Computed values

MnFeCo (space group #156); DFT (LDA); formation energy per atom: -0.05 eV atom⁻¹
SnSi5 (space group #156); DFT (LDA) (remark: doubtful: it includes the strain energy of another functional's geometry); formation energy per atom: 0.10 eV atom⁻¹
YAlO3 (yttrium orthoaluminate) (space group #167); WC; formation energy per atom: -3.61 eV atom⁻¹ [experiment: YAlO3 (perovskite, Pnma): formation enthalpy -1813.4 kJ/mol (298 K)]
Zr4Sc2GaTe2 (space group Amm2); DFT (PBEsol); formation energy per atom: -0.73 eV atom⁻¹
LiCdPtSn (space group #216); WC (remark: doubtful: it includes the strain energy of another functional's geometry); formation energy per atom: -0.50 eV atom⁻¹
CoAuSi2 (space group #31); DFT (PBEsol); formation energy per atom: -0.22 eV atom⁻¹
Hf2ZrSe3Te3 (space group P3m1); PBE+D3(BJ); formation energy per atom: -1.09 eV atom⁻¹
Li4SrCaNb4O14 (space group #38); MACE-MPA-0+D3(BJ) (machine-learned potential); formation energy per atom: -2.81 eV atom⁻¹
Li10PNCl4 (space group #6); MACE-MPA-0 (machine-learned potential); formation energy per atom: -1.18 eV atom⁻¹
Zn3CdHg2S6 (space group #1); PBE+D3(BJ) (remark: doubtful: it includes the strain energy of another functional's geometry); formation energy per atom: -0.63 eV atom⁻¹
PtCoAl (space group #107); MACE-MPA-0 (machine-learned potential); formation energy per atom: -0.48 eV atom⁻¹
Cd3S2Se (space group #44); PET-OMAD-S (machine-learned potential); formation energy per atom: -0.61 eV atom⁻¹
In2SeS (space group #6); PET-MAD-S 1.6+D3(BJ) (machine-learned potential); formation energy per atom: -0.71 eV atom⁻¹
CsLaNF (space group #160); RPBE; formation energy per atom: -1.93 eV atom⁻¹
Cu2In2STe3 (space group #5); DFT (PBE); formation energy per atom: -0.32 eV atom⁻¹
Si3GeN4O2 (space group P1); MACE-MPA-0+D3(BJ) (machine-learned potential); formation energy per atom: -1.53 eV atom⁻¹